{"formula": "β-AlNi", "xc": "DFT (LDA)", "density of states N(E) averaged over approximately E_F ± 0.4 eV [states/eV per atom]": 0.440}
{"formula": "NiIrSe4", "sg": "C2/m", "xc": "rVV10", "density of states N(E) averaged over approximately E_F ± 0.4 eV [states/eV per atom]": 0.524}